Simulation summary

r²SCAN run on Ti5Ga2Si2 [Cmce] finished: optical dielectric constant (real part, 633 nm) = 3.7, imaginary permittivity ε″ at 633 nm = 21
r²SCAN run on K3Zn2F9 [P-3m1] finished: optical dielectric constant (real part, 633 nm) = 0.44, imaginary permittivity ε″ at 633 nm = 0.79
r²SCAN run on La2ZnAl [Fm-3m] finished: optical dielectric constant (real part, 633 nm) = -1.6, imaginary permittivity ε″ at 633 nm = 24
r²SCAN run on HfCo4Ir [F-43m] finished: optical dielectric constant (real part, 633 nm) = -5.3, imaginary permittivity ε″ at 633 nm = 20
r²SCAN run on Zr2PtZn [P4/mmm] finished: optical dielectric constant (real part, 633 nm) = -5.0, imaginary permittivity ε″ at 633 nm = 21
r²SCAN run on Ba2AgAu3 [Fmmm] finished: optical dielectric constant (real part, 633 nm) = -4.0, imaginary permittivity ε″ at 633 nm = 14
r²SCAN run on MgRh3B [Imm2] finished: optical dielectric constant (real part, 633 nm) = -7.3, imaginary permittivity ε″ at 633 nm = 26
r²SCAN run on Hf2Zn3In3 [Pmmm] finished: optical dielectric constant (real part, 633 nm) = 10, imaginary permittivity ε″ at 633 nm = 29
r²SCAN run on Ba4Sn2F [I4/mmm] finished: optical dielectric constant (real part, 633 nm) = 2.0, imaginary permittivity ε″ at 633 nm = 10
r²SCAN run on Na2AgPbF6 [R3] finished: optical dielectric constant (real part, 633 nm) = 0.83, imaginary permittivity ε″ at 633 nm = 0.21
r²SCAN run on Ru2HfSn [P4/mmm] finished: optical dielectric constant (real part, 633 nm) = 14, imaginary permittivity ε″ at 633 nm = 15
r²SCAN run on Mg2Pt4Cu3 [C2/m] finished: optical dielectric constant (real part, 633 nm) = -9.4, imaginary permittivity ε″ at 633 nm = 22
r2SCAN+rVV10 run on Ba2RhCuSb2 [P-6m2] finished: optical dielectric constant (real part, 633 nm) = 3.9, imaginary permittivity ε″ at 633 nm = 8.3
r2SCAN+rVV10 run on NiTh5Se4 [I4/m] finished: optical dielectric constant (real part, 633 nm) = -4.9, imaginary permittivity ε″ at 633 nm = 9.9
r2SCAN+rVV10 run on La3SeS3 [R-3] finished: optical dielectric constant (real part, 633 nm) = 5.5, imaginary permittivity ε″ at 633 nm = 1.1
r2SCAN+rVV10 run on BaIrBi2 [Cmcm] finished: optical dielectric constant (real part, 633 nm) = 1.3, imaginary permittivity ε″ at 633 nm = 15